First-principles data

Task: estimate the r2SCAN+rVV10 result for Co2NbMoS6 (space group P3m1) (remark: the magnetic order is undecided).
Answer: total magnetic moment per atom 0.10 μB/atom

Task: estimate the r2SCAN result for AgPbSnSbTe4 (space group Pmmm).
Answer: total magnetic moment per atom 0.00 μB/atom